1. HgSnAs2 (space group I-42d, no. 122), Ge dopant on a Sn site, substituted fraction x = 1/8: HSE06 energy of substitution 0.25 eV